First-principles data

compound, symmetry, system, method, remark, "activation energy for Al-vacancy-mediated diffusion at equilibrium under Ni-rich conditions, referenced to the most stable site [eV]", "equilibrium activation energy Q for diffusion via Al vacancies in the Al-rich limit, measured from its lowest-energy site [eV]"
nickel monoaluminide, "Pm3̄m, No. 221", "Ca impurity, chemical-potential range limited by precipitation of the pure elements or by vacancies forming spontaneously, without other compounds as competing phases", PBEsol on r2SCAN geometries, the same calculation in r2SCAN missed its lab check, 2.57, 3.69